DFT results

reaction ZrHCp2Cl* → ZrCp2Cl* + H* on Al-terminated D023-ZrAl3(110) by rev-vdW-DF2 (remark: an earlier saddle may be higher) -> Zr-H bond length in the transition state (breaking bond) 2.69 Å, ν‡ (magnitude of the imaginary frequency, fixed slab) 23 1/cm, q_ads(TS), net Bader charge -1.07 e, ZPE correction to the forward barrier -0.09 eV